DFT results

Crystal  Symmetry  Case  Functional  Remark  Result
barium thorium oxide (BaThO3)  Pnma  site: Th  r2SCAN+U ΔSCF, scaled to measurement  -  estimated position of the lowest-energy 4f–5d absorption of trivalent cerium 2.93 eV
ordered Mg0.8Zn0.2O  I4/m  -  r²SCAN  -  calculated Eg 4.11 eV
CdSiN2  Pna21  -  PBEsol with ACBN0's U's  -  average ACBN0 Hubbard U on the p orbitals of the most electronegative anion 5.0 eV
KMgH2(BH4)  Cmcm  -  r²SCAN  -  mean atomic volume 12.2 A^3/atom
Ba5Ge3O (112) surface  P4/ncc  -  r²SCAN  on (112), N next to Ba, H to Ba and O  Ea(NH3* dissociation, r2SCAN) 0.51 eV; ETS for NH3 dissociation in r2SCAN -0.18 eV
Rh5Zn2In5 (132) surface  Pmn2_1  -  r2SCAN+rVV10  -  E_surf 1.38 J m-2
La4Ir9B2  P-3m1  -  r2SCAN+rVV10  -  shear modulus G 84 GPa; elastic modulus (E) 221 GPa
Sb3Te2S2  C2/m  -  r2SCAN+rVV10  -  mean atomic volume 29.6 A^3/atom
Lu4Al2C5  P2/m  He_i  r²SCAN  -  net spin moment change of the simulation cell after inserting one helium atom 0.00 Bohr magnetons
Hf2GeTeS4  P3m1  -  HSE  -  calculated Eg 0.18 eV
boron monoselenide (BSe)  R3m  (0001)-oriented surface  r2SCAN+rVV10  -  E_surf 0.15 J m-2
Nd3AsTe3  I4_132  -  r2SCAN+rVV10  -  mean atomic volume 34.2 A^3/atom
Al3RuO6  C2  -  HSE  -  E_f -2.57 eV per atom
ZnGa2Se2S2  P-42m  -  r2SCAN+rVV10  -  shear modulus G 30 GPa; elastic modulus (E) 77 GPa
RaSnO3  Pm-3m  -  r²SCAN  -  E_f -2.37 eV per atom
FeRh2Pd  P4/mmm  -  r²SCAN  -  E_f -0.08 eV per atom